First-principles data

At the HSE level, Sr on the Al site in wurtzite AlN (charge +1, spin 1, about Cs symmetry, nucleus: Al with 4 N at 1.85 to 1.94 Å, 1.94 Å from the atom with the most spin, mean of 2 alike) shows an aluminum-27 nuclear quadrupole coupling eQV_zz/h of 9.40 MHz, an asymmetry parameter of the electric-field-gradient (EFG) tensor of 0.56, a spin density integrated over the atom's Voronoi cell of -0.001 electrons, a s-projected spin magnetization within the atom's PAW sphere of -0.002 electrons, a p-orbital spin population in the atom's PAW sphere of -0.005 electrons and a Nd↑ − Nd↓ in the atom's PAW sphere of 0.003 electrons. At the r2SCAN on HSE06 geometries level, a complex of Ge on the Al site and Mg on the Al site in alpha-Al2O3 in R-3c (charge -1, spin 1/2, about C3 symmetry, nucleus: Al with 6 O at 1.85 to 2.00 Å, 3.53 Å from the atom with the most spin, mean of 3 alike) (remark: this charge is never the stable one) shows an aluminum-27 nuclear quadrupole coupling eQV_zz/h of -3.57 MHz and a spin density integrated over the atom's Voronoi cell of 0.002 electrons.